{"compound": "Ru₂HfIn intermetallic", "space_group": "P4/mmm, #123", "method": "r2SCAN meta-GGA", "DOS(E_F) [per eV per atom]": 0.57}
{"compound": "calcium nickel aluminum germanide (Ca₂Ni₄AlGe₃)", "space_group": "P4̄m2, #115", "method": "r2SCAN meta-GGA", "DOS(E_F) [per eV per atom]": 0.61}
{"compound": "Sr₂Pd₁₂Cu₅ intermetallic", "space_group": "R3̄m, #166", "method": "r2SCAN meta-GGA", "DOS(E_F) [per eV per atom]": 0.65}
{"compound": "Ag₆Al intermetallic", "space_group": "R3̄, #148", "method": "r2SCAN meta-GGA", "DOS(E_F) [per eV per atom]": 0.27}